SCAN+rVV10 gives BaMgAg2V2O8 (P-3) a calculated energy gap of 3.16 eV.
DFT-HSE06 gives Be$_3$ZnSe$_4$ (P$\bar{4}$3m) (+0.5% biaxial strain in the (110) plane) a calculated energy gap of 3.56 eV.
DFT-r2SCAN gives HfSi$_2$GeO$_8$ (Cmm2) (at 4.5 GPa) a calculated energy gap of 3.56 eV.
HSE12s gives MoGaO3 (P21/m) (remark: not the ground state) a calculated energy gap of 2.21 eV.